DFT-PBEsol predicts that AlGaNAs(11-20) surface (P3m1) (film thickness 3.5 Å) has an E_vac − E_VBM of 5.39 eV.
DFT (r2SCAN) gives Zn2Cd3S3Se2(11-20) surface (R3m) (film thickness 8.1 Å) an E_vac − E_CBM of 3.98 eV.
DFT (r2SCAN) gives the neutral Sr vacancy (V_Sr) in ZrSrBaGeO6 (F-43m) (40-atom supercell, referenced to the pure elements) an E_form of 9.36 eV.
DFT-PBEsol predicts that CuCo(11-20) surface (R-3m) (film thickness 7.4 Å) has a mean NN distance of 2.366 angstrom, a distance between the top and bottom atomic planes of the slab of 6.130 angstrom and a shortest nearest-neighbor distance of 2.291 angstrom.